Computed values

We ran MACE-MPA-0 (machine-learned potential) on PtPdLa2Si2 (Pc, no. 7) and found that its isotropic aggregate V_S is 1.846 km s⁻¹ and its Θ_D (elastic) is 218.6 K.

When AuPd2Y2 (P4/mbm, no. 127) is calculated with HSE06, the calculated bandgap energy is 0.00 eV.

When LaY3Hf2Zr2O14 (C2/m) is calculated with SevenNet-0 (machine-learned potential), the isotropic shear modulus μ (Hill approximation) is 81.94 GPa, the polycrystalline Young's modulus (Hill) is 210.5 GPa, the highest Γ-point phonon frequency of the simulation cell is 769.0 1/cm, the ΔH_mix relative to LaY3Hf4O14 (R-3m) and LaY3Zr4O14 (R-3m) is -0.926 meV atom⁻¹, the ν_H is 0.285 and the v_L (polycrystal) is 6.497 km s⁻¹.

We ran HSE06 on the Pd2Nb5 (100) surface (I4/mmm, no. 139) (6.6 Å slab) (remark: doubtful: it includes the strain energy of another functional's geometry) and found that its E_surf is 2.57 J m-2.